Calculated properties

## clean W(110), tetrakis(ethylmethylamido)hafnium adsorbed on a full inhibitor layer of aniline (bound by aniline → C6H6N* + ½ H2; 2.0 per nm²), 1.48 nm² cell
r2SCAN+rVV10 results
closest H···W contact, H of the molecule to W of the surface: 2.39 Å
precursor Hf height above the top non-hydrogen atom of the undisturbed layer: 3.4 Å
sum of the Bader net atomic charges over the adsorbed molecule: -0.03 e